First-principles data

crystal & symmetry & case & theory & theoretical electronic band gap [eV] \\
\hline
AgZn₂GaO₄ & P2/m & external pressure of 6 GPa & HSE06@PBE & 2.13 \\
ordered In₀.₅Sc₀.₅N & P4/mmm & - & GGA-PBEsol & 0.36 \\